DFT results

(100)-oriented intermetallic SrIn2Bi surface [Pmmn, #59], 9.7 Å thick film by r2SCAN => work function 3.53 eV